DFT results

crystal, symmetry, method, theoretical band-gap energy [eV]
ordered Sn0.25Ge0.5Si0.25O2, P2/m, LDA (VWN), 1.84